{"compound": "CuNiO2", "system": "(100) film, about 7 Å thick (on the ordered crystal's own axes), with Li for the outermost Cu", "method": "PBEsol+DMFT", "maximum dynamically screened moment of a d shell in the paramagnetic state [μ_B]": 1.688, "max. instantaneous d moment [μ_B]": 1.768}
{"compound": "WMn2Si", "space_group": "Fm-3m", "method": "PBEsol+DMFT", "maximum dynamically screened moment of a d shell in the paramagnetic state [μ_B]": 0.111, "max. instantaneous d moment [μ_B]": 1.763, "QP mass enhancement": 1.229}
{"compound": "Sr2NiO3Cl", "space_group": "P4/nmm", "system": "(1 0 0) surface plane, 5.7 Å thick film", "method": "PBEsol+DMFT", "maximum dynamically screened moment of a d shell in the paramagnetic state [μ_B]": 1.322, "max. instantaneous d moment [μ_B]": 1.583, "QP mass enhancement": 3.024}
{"compound": "Hf3Ti7Ga3Sb3", "space_group": "P-62m", "system": "germanium at the antimony position (GeSb), 1 of 6 replaced", "method": "PBEsol+DMFT", "maximum dynamically screened moment of a d shell in the paramagnetic state [μ_B]": 0.204, "max. instantaneous d moment [μ_B]": 1.657}
{"compound": "ZrNbMn2", "space_group": "P4/mmm", "system": "(110) surface, 6.5 Å film", "method": "PBEsol+DMFT", "maximum dynamically screened moment of a d shell in the paramagnetic state [μ_B]": 1.537, "max. instantaneous d moment [μ_B]": 2.468, "QP mass enhancement": 2.308}
{"compound": "MnFe4Al3", "space_group": "P4/mmm", "method": "PBEsol+DMFT", "maximum dynamically screened moment of a d shell in the paramagnetic state [μ_B]": 1.753, "max. instantaneous d moment [μ_B]": 2.522, "QP mass enhancement": 2.477}
{"compound": "Sc2Rh3Ga", "space_group": "P-3m1", "system": "(10-10) surface plane, 3.8 Å thick film", "method": "PBEsol+DMFT", "maximum dynamically screened moment of a d shell in the paramagnetic state [μ_B]": 0.040, "max. instantaneous d moment [μ_B]": 1.171, "QP mass enhancement": 1.058}
{"compound": "SrLa3Ti4O12", "space_group": "Pmm2", "method": "PBEsol+DMFT", "maximum dynamically screened moment of a d shell in the paramagnetic state [μ_B]": 0.318, "max. instantaneous d moment [μ_B]": 1.317}
{"compound": "kullerudite (NiSe2)", "method": "PBEsol+DMFT", "maximum dynamically screened moment of a d shell in the paramagnetic state [μ_B]": 0.248, "max. instantaneous d moment [μ_B]": 1.085, "QP mass enhancement": 1.478}
{"compound": "Fe3S4", "space_group": "C2/m", "method": "PBEsol+DMFT", "maximum dynamically screened moment of a d shell in the paramagnetic state [μ_B]": 1.104, "max. instantaneous d moment [μ_B]": 1.968, "QP mass enhancement": 2.214}
{"compound": "Fe5Ga3", "space_group": "Cmmm", "system": "neutral iron vacancy defect (VFe) (site 1 of 3), 32-atom simulation cell", "method": "PBEsol+DMFT", "maximum dynamically screened moment of a d shell in the paramagnetic state [μ_B]": 1.952, "max. instantaneous d moment [μ_B]": 2.391}
{"compound": "Zr3RuFe2", "space_group": "P4/mmm", "system": "neutral ruthenium vacancy defect (VRu), 24-atom simulation cell", "method": "PBEsol+DMFT", "maximum dynamically screened moment of a d shell in the paramagnetic state [μ_B]": 0.405, "max. instantaneous d moment [μ_B]": 1.732}